Calculated properties

compound & case & theory & remark & result \\
\hline
an NbOI2-type monolayer of NbOI2 & at -1% biaxial strain, relaxed from a polar start & r2SCAN & not checked against measurements & lattice parameter along the M–O–M chain direction 3.876 Å; lattice parameter along the halide-bridged direction 7.474 Å; geometric thickness (between the outermost planes of atomic centers) 4.61 Å; metal dimerisation, long minus short metal-metal distance across the halogen bridges 1.264 Å; in-plane 2D polarization 96 pC/m; cation effective charge over the full polar displacement 9.8 e \\
corundum (aluminum(III) oxide) & Zr–Zr complex (Zr_Al–Zr_Al), charge -1, spin 1/2, about Ci symmetry, nucleus: Al with 6 O at 1.85 to 2.00 Å, 2.91 Å from the atom with the most spin, mean of 2 alike & PBEsol on HSE06 geometries & the isotropic part lacks core polarization & ²⁷Al Fermi contact coupling A_iso 9.74 MHz; axial part b of the aluminum-27 hyperfine interaction (A∥ = A_iso + 2b) 0.40 MHz \\
otherwise H-terminated 4H-SiC(11-20) & reaction C2H2(g) → C2H2* (addition to dangling bonds; one C atom bonds to each site) at two top atoms that face each other across a trough (bare Si and bare C), surface cell area 1.07 nm² & r2SCAN+rVV10 & - & ZPE correction to the reaction energy, separated reactants → product 0.20 eV \\
AlN(0001), with OH on three in four of the top Al atoms and H2O on the rest & Cl atom (bonded to Zr; accepting an H bond from O; one of 4 alike) of intact adsorbed ZrCl4, coverage 1.00 per nm² & HSE06 ΔSCF on r2SCAN+rVV10 geometries & its lab check passed, but had no case like this; the slab has an unscreened polarization field; the surface is metastable, as it has a lower form; partly dissociated, with a bond stretched by over 18%; the slab's own field lowers the top's lines by roughly 0.55 eV against the substrate's; a bond of the surface opens & Cl 2p3/2 binding energy (referenced to the vacuum level of the adsorbate-free surface, calibrated to one measured line) 202.72 eV \\
decomposition of adsorbed Co(CH3C(O)CC(CH3)O)(acac) to adsorbed Co(acac) and CH3C(O)CC(CH3)O fragments on CoSi2(110) with Co/Si termination & acac: acetylacetonate & harmonic transition-state theory on rev-vdW-DF2 & this method missed its lab check on barriers; the barrier may be too low, as DFT didn't follow the whole path; the barrier may be far too high, as the path may not begin at the reactant's lowest pose & lg(k_fwd/s⁻¹) at 200 °C 6.7; lg(k_fwd/s⁻¹) at 300 °C 7.6; lg(k_fwd/s⁻¹) at 400 °C 8.3 \\
pristine MgO (100) facet & surface Mg atom (bonded to 5 O, and to Cl of the adsorbate; 0.1 Å above the adsorbate-free surface's top heavy atom) beside the adsorbed product of the step TiCl4 → TiCl3* + Cl*, adsorbate coverage of 0.71 per nm² & PBEsol ΔSCF on r2SCAN+rVV10 geometries & its lab check passed, but had no case like this; the product may have lower forms & Mg 2p3/2 CLS relative to the substrate component 0.77 eV \\
amorphous Hf2Si2O5N2 & reaction Hf-N + H2 → Hf-H + H-N of one molecule with one Hf-N bond, at one 2.05 Å bond picked for a low product, with the attacked Hf bonded to 3 N and 3 O, and the leaving N to 1 Si and 2 Hf at angles of 116° and 130° to the bond & r2SCAN on r2SCAN+rVV10 geometries & not checked against measurements; a learned potential made the glass; the search is unsure in glasses with a metal & energy of the molecular precursor state relative to the gas-phase molecule plus the empty glass 0.48 eV \\
Si adatom on Al(110) & - & r2SCAN+rVV10 & - & shortest distance to an Al atom at the most stable adsorption site 2.57 Å; vertical distance above the outermost atom of the clean surface, at the minimum-energy site 1.16 Å; Bader charge at the lowest-energy site -2.01 e; size of the adatom's Hirshfeld spin moment at its lowest-energy binding site 0.00 μB \\
hydroxylated wurtzite ZnO(0001), with 5.6 bridging OH per nm² & B atom (in B2H6; bonded to 4 H) of reacted B2H6 (rearranged), coverage 0.92 per nm² & PBEsol ΔSCF on r2SCAN+rVV10 geometries & its lab check passed, but had no case like this; the slab has an unscreened polarization field; the slab's own field lowers the top's lines by roughly 0.2 eV against the substrate's; other products may be lower & B 1s binding energy (referenced to the vacuum level of the adsorbate-free surface, calibrated to one measured line) 192.15 eV \\
gas-phase dissociative ionization e⁻ + Se(NEt2)(OH) → Se(OH) + NEt2⁺ (rearranged) + 2 e⁻ & - & PBE0-D3(BJ)//ωB97X-D3(BJ) & not checked against measurements & thermochemical threshold at 0 K 7.32 eV \\
reaction Hf(MeCp)(CH3)* → Hf(CH3)* + (MeCp)* on Hf/N-terminated HfN(100) & - & harmonic transition-state theory on optB88-vdW//rev-vdW-DF2 & the same calculation in rev-vdW-DF2 missed its lab check on barriers; DFT didn't follow the whole path & lg(k_fwd/s⁻¹) at 200 °C -3.6; lg(k_fwd/s⁻¹) at 300 °C -0.8; lg(k_fwd/s⁻¹) at 400 °C 1.2; log10 of the reverse rate constant in s⁻¹ at 300 °C, per site at unit coverages 8.9 \\
bare Cu(111) & I atom (bonded to 3 Cu of the surface; one of 3 alike) of reacted GaI3 (split into GaI (on Cu) and 2 × I (on Cu)), coverage 1.14 per nm² & RPBE ΔSCF on r2SCAN+rVV10 geometries & its lab check passed, but had no case like this; other products may be lower & I 3d5/2 BE (vs. EF, one-point calibration to experiment) 619.45 eV \\
cassiterite (tin(IV) oxide) & Zn–H complex (Zn_Sn–H_i), charge 0, spin 1/2, about C1 symmetry, nucleus: H with 1 O at 0.98 Å, part of the defect, 2.97 Å from the atom with the most spin & DD-PBE0 on HSE06 geometries & - & ¹H Fermi contact coupling 0.03 MHz; ¹H anisotropic hyperfine constant b (A∥ = a + 2b) 2.58 MHz; site spin magnetisation (Voronoi-cell integration) -0.001 electrons \\
(0001) surface of β-Si3N4 bearing 6.0 NH2 and 6.0 NH per square nanometer & band of the N-H stretch of weakly hydrogen-bonded NH bonded to Ru and Si (one mode per cell) at the reacting site after the step N-H* + Ru(EtCp)(dmpd) → N-Ru(EtCp)* + Hdmpd (dmpd = 2,4-dimethylpentadienyl), 1.5 nm² supercell & rev-vdW-DF2 & the product may have lower forms & average interatomic distance in the bonds that stretch 1.022 Å \\
Hf_Si substitutional defect near the interface of Hf0.5Zr0.5O2(100) in its orthorhombic phase on amorphous SiO2 & interface 2, depth 2.1 Å into a-SiO2, 4 oxygen neighbors & HSE06 & one site in one model; its depth differs with its charge & net magnetic moment (spin only) in charge state +3 1 μB; nearest-neighbor distance of the Hf atom, to O, charge state +3 1.914 Å; IAO-based partial atomic charge on Hf at total charge +3 1.68 e; maximum Hirshfeld spin moment on a single atom (O), charge state +3 0.51 μB \\
clean (10-10) face of GaN & reaction NH3(g) → NH2* + H* (dissociative adsorption; NH2 goes to the B atom and H to the N atom) at two bonded surface atoms (bare B and bare N), surface cell area 1.32 nm² & r2SCAN+rVV10 & - & R(N-B) in the transition-state geometry, new bond 1.61 Å; R(H-N) in the transition-state geometry, new bond 1.39 Å; R(N-H) in the transition-state geometry, bond broken 1.25 Å; lower bound on ν‡ (imaginary mode, absolute value) 1456 1/cm \\